Formula, Space group, Functional, Remark, Orientationally averaged refractive index in the long-wavelength limit
K2PtI4, P4/mmm, DFT (PBEsol), doubtful, 1.904